[r²SCAN+rVV10] fluorinated anatase TiO2(001) with 4.7 terminal F per nm², after adsorption of 3.1 HF per nm², removal of one surface atom as H2O(g), in-plane supercell area: 1.28 nm2 (remark: not checked against measurements; a rebuilt layer, which a real surface needn't reach; an upper bound): removal energy at the easiest site found, with any ligands taken from the surface = 1.23 eV
[RPBE//r²SCAN+rVV10] rearranged form of hydroxylated tetragonal SrTiO3(001), SrO-ended, with OH that bridge two Sr and lattice OH, after replacing 6.6 OH per nm² by F, removal of one surface atom as TiF4(g), 1.21 nm² cell (remark: not checked against measurements; an upper bound): removal energy at the easiest site found, with any ligands taken from the surface = 6.50 eV
[r²SCAN+rVV10] HCl adsorbed on clean Si(100)-p(2×2) with tilted dimers, 5.1 molecules nm⁻², removal of one surface atom as SiCl3(g), in-plane supercell area: 1.18 nm2 (remark: not checked against measurements; a rebuilt layer, which a real surface needn't reach; an upper bound): removal energy at the easiest site found, with any ligands taken from the surface = 3.16 eV
[r²SCAN+rVV10] hydroxylated monoclinic ZrO2(001) with 7.5 μ-OH per nm², after adsorbing 7.5 HF/nm², removal of one surface atom as H2O(g), in-plane supercell area: 1.07 nm2 (remark: not checked against measurements; a rebuilt layer, which a real surface needn't reach; an upper bound): removal energy at the easiest site found, with any ligands taken from the surface = 1.10 eV
[HSE06//r²SCAN+rVV10] germanium (110) surface, fully hydrogen-terminated with one H per top Ge atom, after adsorbing 4.4 H per nm², removal of one surface atom as GeH2(g), in-plane supercell area: 1.36 nm2 (remark: not checked against measurements; a rebuilt layer, which a real surface needn't reach; an upper bound): removal energy at the easiest site found, with any ligands taken from the surface = 1.96 eV
[RPBE//r²SCAN+rVV10] pristine p(2×2)-reconstructed Si0.5Ge0.5(100) slab with tilted dimers after Cl adsorption at 8.2 per nm², removal of one surface atom as SiCl2(g), in-plane supercell area: 1.23 nm2 (remark: not checked against measurements; a rebuilt layer, which a real surface needn't reach; an upper bound; one random arrangement of the alloy): removal energy at the easiest site found, with any ligands taken from the surface = 1.88 eV
[rev-vdW-DF2//r²SCAN+rVV10] rearranged bare (0001)-oriented beta-Si3N4 surface after adsorbing 5.3 × 10¹⁴ H atoms/cm², removal of one surface atom as NH3(g), in-plane supercell area: 1.50 nm2 (remark: not checked against measurements; a rebuilt layer, which a real surface needn't reach; an upper bound): removal energy at the easiest site found, with any ligands taken from the surface = 4.14 eV
[HSE06//r²SCAN+rVV10] monolayer MoS2, after adsorbing 8.6 Cl per nm², removal of one surface atom as SCl2(g), 1.40 nm² cell (remark: not checked against measurements; a rebuilt layer, which a real surface needn't reach; an upper bound; its electronic state is in doubt): removal energy at the easiest site found, with any ligands taken from the surface = 1.35 eV
[rev-vdW-DF2//r²SCAN+rVV10] clean Rh(100) surface after uptake of 3.5 Cl atoms/nm², removal of one surface atom as RhCl3(g), in-plane supercell area: 1.15 nm2 (remark: not checked against measurements; an upper bound): removal energy at the easiest site found, with any ligands taken from the surface = 7.83 eV
[r²SCAN+rVV10] clean Ag(100) surface after uptake of 3.0 O atoms/nm², removal of one surface atom as Ag(g), in-plane supercell area: 1.33 nm2 (remark: not checked against measurements; an upper bound): removal energy at the easiest site found, with any ligands taken from the surface = 3.76 eV
[HSE06//r²SCAN+rVV10] initially bare GaAs(110), after adsorbing 4.4 HBr per nm², removal of one surface atom as AsBr3(g), 1.35 nm² cell (remark: not checked against measurements; an upper bound): removal energy at the easiest site found, with any ligands taken from the surface = 5.29 eV
[r²SCAN+rVV10] initially bare 4H-SiC(11-20), after adsorbing 7.5 I per nm², removal of one surface atom as SiI(g), 1.07 nm² cell (remark: not checked against measurements; an upper bound): removal energy at the easiest site found, with any ligands taken from the surface = 7.86 eV
[rev-vdW-DF2//r²SCAN+rVV10] fluorinated monoclinic HfO2(001), with 7.6 bridging F per nm², after adsorbing 3.8 HF per nm², removal of one surface atom as HfF4(g), 1.05 nm² cell (remark: not checked against measurements; an upper bound; the starting surface has a lower form): removal energy at the easiest site found, with any ligands taken from the surface = 4.80 eV
[RPBE//r²SCAN+rVV10] clean Cu(100) surface after uptake of 7.9 F atoms/nm², removal of one surface atom as CuF2(g), in-plane supercell area: 1.01 nm2 (remark: not checked against measurements; an upper bound): removal energy at the easiest site found, with any ligands taken from the surface = 2.05 eV
[rev-vdW-DF2//r²SCAN+rVV10] clean InP(110) surface after uptake of 24.5 O atoms/nm², removal of one surface atom as InO(g), in-plane supercell area: 1.47 nm2 (remark: not checked against measurements; a rebuilt layer, which a real surface needn't reach; an upper bound): removal energy at the easiest site found, with any ligands taken from the surface = 5.31 eV
[RPBE//r²SCAN+rVV10] (1-102)-oriented α-Al2O3 with 12.3 HF/nm² adsorbed on a previously adsorbate-free surface, removal of one surface atom as H2O(g), in-plane supercell area: 1.22 nm2 (remark: not checked against measurements; a rebuilt layer, which a real surface needn't reach; an upper bound): removal energy at the easiest site found, with any ligands taken from the surface = 0.43 eV